Formula; Symmetry; System; Theory; Remark; Defect formation enthalpy ΔHf [eV]
ZrSe2Br2; C2/m; neutral selenium vacancy (site 2 of 2), 30-atom host supercell, chemical potentials taken from the elemental phases; r2SCAN+D3(BJ)-ATM; -; 0.4
Au3Ag; Cmmm; neutral silver self-interstitial, Au-rich limit, 32-atom supercell; SCAN+rVV10; doubtful: it includes the strain energy of another functional's geometry; 2.9
AgCuAl3; I4mm; neutral Ag vacancy, 45-atom cell, from the pure elements; DFT-HSE06; doubtful: it includes the strain energy of another functional's geometry; 0.3
CaMg6Y2; P-31m; neutral Mg vacancy, 54-atom cell, from the pure elements; PET-MAD-S 1.6 (machine-learned potential); -; 1.2